GdAuSn [F-43m] by r²SCAN -> largest atomic moment 7.07 μB, magnetisation 0.00 T, lead of parallel spins over the best other order -13.7 meV per magnetic atom
PbHfO3 [Pnma] by r²SCAN -> formation energy -2.67 eV per atom
Cs2Pb2O5 [C2/m] by r²SCAN -> density 6.40 g/cm³, energy above competing phases 96 meV/atom, cohesive energy 3.50 eV/atom
Ag2IBr [P4/mmm] by r2SCAN+rVV10 -> theoretical least direct gap 2.98 eV
D022-TiNi3 by r²SCAN -> largest atomic moment 0.10 μB, magnetisation 0.03 T, size of the spin polarisation at Fermi level 18 %, lead of parallel spins over the best other order 0.0 meV per magnetic atom
Na3Fe4S6 [Cm] by r²SCAN -> formation energy -0.81 eV per atom
AlO(OH) [Pmn21] by HSE06+D3 -> theoretical band gap 8.17 eV
BaFePdAs2 [I4/mmm] by r²SCAN -> largest atomic moment 2.93 μB, magnetisation 0.00 T, size of the spin polarisation at Fermi level 0.0 %, lead of parallel spins over the best other order -261.3 meV per magnetic atom
Ta9Os9Rh2 [I4/m] by PBE -> volume 16.1 Å³ per atom
cinnabar (HgS) [P3121] by HSE06+D3 -> theoretical band gap 2.15 eV [experimental value: band gap = 2.0 eV (red form)]
WReAl2 [P4mm] by r²SCAN -> formation energy -0.29 eV per atom
VCrNi4 [Pmmm] by r²SCAN -> largest atomic moment 2.41 μB, magnetisation 0.00 T, size of the spin polarisation at Fermi level 0.0 %, lead of parallel spins over the best other order -250 meV per magnetic atom